First-principles data

[HSE06-D3(BJ)//r2SCAN+rVV10] α-cristobalite SiO2(101) slab with 4.9 single Si–OH groups per square nanometer of surface, reaction Zr-O-H* + SiH3(NiPr2) → Zr-O-SiH3* + HNiPr2 (next cycle's ligand exchange; following O-H* + ZrCl4 → O-ZrCl3* + HCl and then O-ZrCl3* + H2O → O-ZrCl2(OH)* + HCl and then O-ZrCl2(OH)* + H2O → O-ZrCl(OH)2* + HCl and then O-ZrCl(OH)2* + H2O → O-Zr(OH)3* + HCl; the grafted Zr is bonded to one O and one OH of the surface), calculated in a cell of 1.63 square nanometers (remark: r2SCAN+rVV10 missed its lab check on barriers; a higher saddle may lie on the way): activation energy from an intermediate = 0.34 eV, energy of the transition state with respect to the infinitely separated reactants = -0.89 eV
[RPBE//r2SCAN+rVV10] otherwise clean germanium (001)-(2×1) surface, reaction PH* → P* + H* (decomposition of an adsorbed fragment; the group's H moves to a surface Ge atom that is two bonds from its site) bridging the two atoms of one dimer (Ge and Ge), cell cross-section 2.56 nm² parallel to the surface (remark: r2SCAN+rVV10 missed its lab check on barriers; other bonds change too; the surface rearranged as it relaxed): activation energy E_a = 1.08 eV, reverse reaction barrier = 0.48 eV
[rev-vdW-DF2//r2SCAN+rVV10] β-Si3N4(0001) passivated by 6.0 NH2 and 6.0 NH per nm², etch step (*N)2(*NH)SiF + HF(g) + HF(g) → (*N)(*NH)SiF2 + *NH + HF(g) (HF breaking the Si-N back bond (to *N), with a second HF as the proton's relay), simulation cell with a 1.50 nm² cross-section parallel to the surface (remark: r2SCAN+rVV10 missed its lab check on barriers; a barrierless path may exist; a higher saddle may lie on the way; the saddle covers only part of the step): barrier height measured from the adsorbed state = 1.71 eV, E_TS relative to the separated reactants = 0.08 eV, reverse activation barrier relative to the adsorbed products = 0.15 eV